First-principles data

harmonic transition-state theory on r²SCAN+rVV10//rev-vdW-DF2 gives RuO₃* → RuO₂* + O* on Ru(0001) precovered with 15.7 Si/nm² (surface cell area 1.02 nm²) (remark: the same calculation in rev-vdW-DF2 missed its lab check on clean surfaces' barriers; the barrier may be far too high, as the path may not begin at the reactant's lowest pose; the layer is metastable; only an estimate, as no saddle converged) a log10 of the backward rate constant in s⁻¹ (300 °C, per site at unit coverages) of -1.0 and a log10 of the reaction probability per collision from the gas (300 °C) of 0.0. r²SCAN+rVV10 gives the band of the Si-H stretch of SiH bonded to three Si (one mode per cell) at the reacting site before the step SiH2Cl* → SiH* + HCl(g) (at two bonded surface atoms (Ge-SiH2Cl and Ge-H)) on (110)-oriented silicon with hydrogen surface termination outside the reaction site (cell area 1.3 nm²) a harmonic wavenumber of 2133 cm-1, an anharmonic wavenumber (Morse estimate) of 2053 cm-1 and a harmonic wavenumber with D in place of H of 1534 cm-1. PW6B95-D3(BJ)//ωB97X-D3(BJ) gives the gas-phase oxidative addition Ir(acac)(CO)2 + N2H4 → Ir(acac)(NH2)2(CO)2 (acac: acetylacetonate) (remark: the same calculation in ωB97M-V missed its lab check on activation energies; spin-contaminated) an activation enthalpy at 298 K (from separated reactants, singlet path) of 198.5 kJ/mol. HISS predicts that As on O's site in monoclinic HfO2 [P21/c] (on the O site with 3 Hf neighbours at a mean 2.08 Å, net spin 0 μB at charge +3 and 1 μB at charge +2, in a metastable form at charge +3) (remark: it has rearranged away from the named sites; one charge is never the lowest (negative U); the host also self-traps holes; such barriers missed their lab check, and real ones can be far lower) has a classical capture barrier from the configuration-coordinate curves (hole capture at charge +2) of 1.44 eV and a Marcus capture barrier (hole capture at charge +2) of 0.27 eV. B2GP-PLYP-D3(BJ)//ωB97X-D3(BJ) predicts that gaseous Mo(NtBu)2H (name: bis(tert-butylimido)hydridomolybdenum) (remark: not checked against measurements; a ground state's spin is unsure; spin-contaminated) has an anion vertical detachment energy of 2.32 eV. PBE0-D3(BJ)//ωB97X-D3(BJ) gives the gas-phase dissociative electron attachment e⁻ + Nb(OEt)4 → Nb(OEt)3⁻ + OEt (remark: not checked against measurements; a structure keeps a stray imaginary mode) a thermochemical threshold energy at 0 K of 3.73 eV. GGA-PBEsol gives the silicon adatom on a (0001)-oriented, Si/Ti-terminated surface of Mn₅Si₃-structure Ti₅Si₃ (ideal surface with the energetically preferred termination) (remark: the same calculation in r2SCAN missed its lab check on pure metals' adatoms; uses lower magnetic states in which it wasn't relaxed) a migration barrier of 1.74 eV, an activation energy of diffusion, formation plus migration (stoichiometric crystal at 300 °C) of 2.91 eV and a migration barrier counted from the lowest metastable state on its path of 1.18 eV. DFT-LDA gives wurtzite AlN with 6.25% Mg on the cation sublattice compensated by V_N on 2.08% of N sites (stress-free, Al₄₅Mg₃N₄₇ SQS supercell, one configuration) (remark: not checked against measurements) a lattice constant a of 3.113 Å and a lattice constant c of 4.959 Å.